According to r2SCAN+rVV10 with HSE06 band edges + a hydrogenic model with r2SCAN's band mass, zinc at an interstitial site (Zn_i) in α-tin monoxide [P4/nmm, no. 129] (remark: an unsure finite-size correction; a lower state may be missing; this method missed its lab check) has a (+/2+) charge transition level above the VBM of 0.23 eV, a (+/2+) charge transition level below the CBM of 0.04 eV, a (0/+) charge transition level above the VBM of 0.26 eV and a (0/+) charge transition level below the CBM of 0.01 eV.
At the r2SCAN with HSE06 band edges + a polaron self-interaction correction level, Na on Hf's site in HfZrO4 [Cmmm] (remark: the host's gap may be too narrow; the carriers probably lie mostly on the host's atoms) shows a (3-/2-) charge transition level above the VBM of 1.08 eV and a (3-/2-) charge transition level below the CBM of 4.21 eV.